Calculations on Al-substituting Si at the [001] symmetric tilt Σ5 (210) grain boundary in CsCl-type RuAl (solute replacing Al at 0.2 Å from the GB plane, coverage of 1 atom per 1.19 nm²) with DFT-r2SCAN (remark: not checked against measurements) yield a segregation energy from a substitutional site in bulk RuAl (negative if bound) of -0.09 eV.